Simulation summary

CaCo2PtSi2 (No. 74)
functional: r²SCAN
electric field gradient Vzz at Pt: -15.6 ×10²¹ V/m²
Pt quadrupolar asymmetry parameter ηQ: 0.77